## H⁺ fragment ion production via e⁻ + CH₂ → CH + H⁺ + 2e⁻ in the gas phase
PBE0-D3(BJ)//ωB97X-D3(BJ) results
remark: not checked against measurements
thermochemical threshold energy at 0 K: 18.14 eV

## amorphous oxide of Ga and Zn in the atomic ratio 1:1, Ga atom (bonded to 4 O; 3.40 Å from the defect) at an O vacancy holding one H (charge -1; as H on metal; the missing O was bonded to 1 Ga and 3 Zn; nearest metals Ga at 1.5 Å, Zn at 1.7 Å, Zn at 1.8 Å, Zn at 2.0 Å and Ga at 3.3 Å)
DFT-r2SCAN results
remark: not checked against measurements; a learned potential made the glass; metals trap two of the electrons, and in HSE06 such forms are almost never as stable as charge +1; without the cell's charged background, about 0.2 eV higher per unit of positive charge; with the core hole its sign may differ
initial-state Ga 1s binding-energy shift (relative to its element's mean in the defect-free film): -0.23 eV
initial-state Ga 1s binding-energy shift (relative to the same atom without the defect): 0.02 eV

## amorphous InGaZnO4 of low density (5.53 g/cm³), O atom (bonded to 1 In and 2 Zn at 1.87 to 2.08 Å), defect-free, quenched sample 8
DFT-r2SCAN results
remark: such values missed their lab check; a learned potential made the glass
quadrupole coupling C_Q of ¹⁷O: 4.40 MHz
field-gradient asymmetry η: 0.56

## the gas-phase dissociative electron attachment e⁻ + Mg(SiH3)Cl → MgCl⁻ + SiH3
ωB97M-V//ωB97X-D3(BJ) results
remark: not checked against measurements
thermochemical threshold energy at 0 K: 1.00 eV

## gaseous CuCl(NMe3)
PBE0-D3(BJ) results
dipole moment: 8.56 D
HOMO energy: -6.52 eV
calculated HOMO-LUMO gap: 5.89 eV
zero-point energy: 327.2 kJ/mol
standard entropy at 298 K: 371 J/(mol K)
harmonic wavenumber of the strongest infrared band: 3012 cm-1

## indium-doped zinc blende Al₀.₆₇Sc₀.₃₃N, 12.5 at.% on the cation sublattice, stress-free, Al₂₆Sc₁₆In₆N₄₈ SQS supercell, one configuration
r2SCAN+rVV10 results
remark: the same calculation in HSE06 missed its lab check
calculated band gap (counting any defect levels): 3.19 eV

## methylated amorphous SiO₂ as a model for SiOCH, with 2.8 Si–CH₃ nm⁻² and 1.4 OH nm⁻², reaction O-H* + HBpin → O-B(pin)* + H2 (HBpin = pinacolborane), 1.45 nm² supercell, gas pressure 10 Pa
transition-state theory on optB88-vdW//r2SCAN+rVV10 results
remark: r2SCAN+rVV10 missed its lab check on sticking probabilities; one patch of a glass that a learned potential made; the slab may have a lower form
Arrhenius activation energy of the reaction from the adsorbed state (250 °C): 1.67 eV
log10 of the rate constant of the reaction from the adsorbed state in s⁻¹ (250 °C): -3.6
log10 of the reverse rate constant in s⁻¹ (250 °C): -12.5
log10 of the reaction probability per collision (250 °C): -12.8

## Be-Si co-doped wurtzite AlN with 4.17% Be and 4.17% Si on the cation sites, stress-free, Al₄₄Be₂Si₂N₄₈ SQS supercell, one configuration
DFT (LDA) results
remark: not checked against measurements
lattice constant a: 3.072 Å
lattice constant c: 4.920 Å

## β-Si3N4 (P63/m), Y on Si's site, charge -1, no free-carrier scattering, 1e20 defects/cm³
r2SCAN + T-matrix and Boltzmann transport results
remark: this method missed its lab check on dopants that give free carriers; this method makes the pure crystal's conductivity far too high
mean phonon-defect scattering rate from the mass change alone (2 THz): 0.73 ns⁻¹
mean phonon-defect scattering rate from the mass change alone (3 THz): 6.2 ns⁻¹
mean phonon-defect scattering rate from the mass change alone (4 THz): 21 ns⁻¹
mean phonon-defect scattering rate from the mass change alone (6 THz): 150 ns⁻¹
mean phonon-defect scattering rate from the mass change alone (8 THz): 88 ns⁻¹
mean phonon-defect scattering rate from the mass change alone (12 THz): 58 ns⁻¹

## otherwise H-covered Ge(001)-2×1, reaction C2H2(g) → C2H2* (addition to dangling bonds; one C atom bonds to each site) at the two atoms of one dimer (bare Ge and bare Ge), 2.56 nm² cell
transition-state theory on rev-vdW-DF2//r2SCAN+rVV10 results
remark: r2SCAN+rVV10 missed its lab check on barriers
log10 of the rate of crossing the barrier in s⁻¹ (from the gas at 1 Torr, per free site, 300 °C): 4.3
log10 of the rate of crossing the barrier in s⁻¹ (from the gas at 1 Torr, per free site, 400 °C): 4.1
log10 of the rate of crossing the barrier in s⁻¹ (from the gas at 1 Torr, per free site, 500 °C): 4.0
log10 of the rate constant of crossing the barrier in s⁻¹ (from the adsorbed state, 300 °C): 10.3
log10 of the rate constant of crossing the barrier in s⁻¹ (from the adsorbed state, 400 °C): 10.5
log10 of the rate constant of crossing the barrier in s⁻¹ (from the adsorbed state, 500 °C): 10.7

## amorphous-phase Ga₂O₃, Ga atom (bonded to 4 O; to 5 O without the defect; 2.31 Å from the defect) at an O vacancy holding one H (charge +1; as H on metal; the missing O was bonded to 4 Ga; nearest metals Ga at 1.8 Å, Ga at 2.1 Å, Ga at 2.2 Å, Ga at 2.3 Å and Ga at 3.4 Å)
DFT-r2SCAN results
remark: such values missed their lab check; a learned potential made the glass
quadrupole coupling C_Q of ⁷¹Ga: 20.0 MHz
field-gradient asymmetry η: 0.82

## the transition state in the aqueous cleavage of the Al-O bond of [Al(OH)(H2O)4-OH2]²⁺ by water, 3 further explicit waters, in pure water, water exchange; at this point: Al-O breaks
ωB97M-V/SMD//B3LYP-D4 results
remark: continuum solvation is poor at so high a charge
Al-O Wiberg bond order (bond to the leaving group): 0.09
intrinsic atomic orbital charge on the central Al: 1.53 e
intrinsic atomic orbital charge on the leaving O: -0.72 e